Within SevenNet-0 (machine-learned potential), the (001) CuBa2P2O8 surface (space group C2/m, no. 12) (slab thickness = 13.2 Å) (remark: not the ground state) is found to have a γ_surf of 0.3 J m-2.
the (100) IrHfCa surface (space group P4/nmm, no. 129) (slab thickness = 6.7 Å) was studied in r²SCAN+SOC, where its density of states within about 0.2 eV of the Fermi energy equals 0.953 states/eV per atom.
Within PET-OMat-S (machine-learned potential), Fe replacing Zn (FeZn) (next to 3 Se and 1 Te) in Zn3Se2Te (space group C222, no. 21) (1 out of 12) is found to have a substitution energy E_sub of 1.5 eV.
Within DFT (PBEsol), the neutral Pd vacancy (VPd) in SnPd6Ba2P (space group R-3m, no. 166) (30-atom supercell, elemental reference states) is found to have a formation energy of 1.1 eV.
Within HISS, the (001) TcKO3 surface (space group P21/m, no. 11) (slab thickness = 13.0 Å) is found to have an E_vac − E_VBM of 5.5 eV.
Within vdW-DF3-opt2, In5AgAu3 (space group I-4m2, no. 119) is found to have a density of states within about 0.2 eV of the Fermi energy of 0.344 states/eV per atom.
Within HSE06 hybrid DFT, Os replacing Ru (OsRu) in pyrochlore Ru2Ca2O7 (1 out of 8) is found to have a highest spin magnetic moment among all atomic sites of 1.769 μ_B.
the (100) BiUTe surface (space group P4/nmm, no. 129) (slab thickness = 8.7 Å) was studied in vdW-DF2, where its density of states within about 0.2 eV of the Fermi energy equals 1.201 states/eV per atom, its electron spin polarization in an energy window around E_F equals 67.09 % and its highest spin magnetic moment among all atomic sites equals 2.589 μ_B.
the (10-11) Zn2Sr surface (space group P6/mmm, no. 191) (slab thickness = 14.2 Å) was studied in PET-OMAD-S (machine-learned potential), where its γ_surf equals 0.5 J m-2.
Lu2Te3 (space group Fddd, no. 70) was studied in HSE06 hybrid DFT, where its calculated maximum gap around the Fermi energy equals 1.234 eV and its calculated occupied-unoccupied gap equals 1.234 eV.
Within DFT (PBEsol), Nb substituting for Ti (site 1 of 3) in Ti5RuFe4 (space group P4/mmm) (1 in 20) (remark: doubtful) is found to have a density of states within about 0.4 eV of the Fermi energy of 0.557 states/eV per atom.
Within r²SCAN+SOC, Ti replacing Hf (TiHf) in CuIrHfSc (space group F-43m, no. 216) (1 out of 8) is found to have a density of states within about 0.4 eV of the Fermi energy of 0.605 states/eV per atom.
Within r2SCAN meta-GGA, Cu2Pd4ScY (space group Cmmm, no. 65) is found to have a cell volume per atom of 16 Å³ per atom.
BaRuAs (space group P4/nmm) was studied in HSE06 hybrid DFT, where its density of states within about 0.4 eV of the Fermi energy equals 0.473 states/eV per atom.
Within r2SCAN meta-GGA, Sn4SSe2Te (space group P4/mmm, no. 123) is found to have a cell volume per atom of 28 Å³ per atom.
Zn replacing Co (ZnCo) (9-fold site) in AlCoHf (space group P31m, no. 157) (1 out of 9) was studied in HSE06 hybrid DFT, where its density of states within about 0.4 eV of the Fermi energy equals 0.435 states/eV per atom.
A neutral Au-on-Ag antisite (AuAg) (site 2 of 2) in Ag3Au12Pd (space group P4/mmm, no. 123) (32-atom supercell, elemental reference states) was studied in AM05 (remark: doubtful: it includes the strain energy of another functional's geometry), where its formation energy equals 0.1 eV.
Within DFT (PBEsol), BiIrBa2O6 (space group P-1, no. 2) is found to have a total magnetic moment per atom of 0.2 Bohr magnetons per atom.
the (100) PdTa3 surface (space group Cmmm, no. 65) (slab thickness = 10.3 Å) was studied in DFT (PBEsol), where its density of states within about 0.2 eV of the Fermi energy equals 0.998 states/eV per atom.
Within HSE06 hybrid DFT, the neutral Nb vacancy (VNb) (next to 8 Nb) in Nb3Ti (space group Fm-3m, no. 225) (Ti-rich case, periodic cell with 32 atoms) (remark: doubtful: it includes the strain energy of another functional's geometry) is found to have a formation energy of 1.2 eV.
The neutral Ta vacancy (VTa) in W3Ta2C5 (space group Amm2, no. 38) (30-atom supercell, elemental reference states) was studied in DFT (PBEsol), where its formation energy equals 5.7 eV.
Within HSE06 hybrid DFT, a neutral Pd-on-In antisite (PdIn) in InPd4Sr (space group F-43m, no. 216) (supercell of 24 atoms) is found to have a density of states within about 0.4 eV of the Fermi energy of 0.411 states/eV per atom.
The neutral O vacancy (VO) (next to 1 Cd, 1 Mg and 2 Sn) in Sn2CdMg3O8 (space group Imm2, no. 44) (28-atom supercell, elemental reference states) was studied in PBEsol+D3 (remark: doubtful: it includes the strain energy of another functional's geometry), where its formation energy equals 3.9 eV.
LaSrAsS (space group R3m, no. 160) was studied in GW (G₀W₀@PBEsol), where its calculated electronic band gap equals 1.0 eV.